DFT results

Q: What does r2SCAN+U give for monoclinic LaCoF₅ (No. 15)?
A: The second-order elastic constant C46 is -10.2 GPa.

Task: estimate the r2SCAN result for monoclinic CuInTiSe₃ (No. 11).
Answer: second-order elastic constant C44 24.2 GPa, second-order elastic constant C55 20.2 GPa, second-order elastic constant C66 26.3 GPa, second-order elastic constant C15 -0.5 GPa, second-order elastic constant C25 4.0 GPa and second-order elastic constant C35 18.3 GPa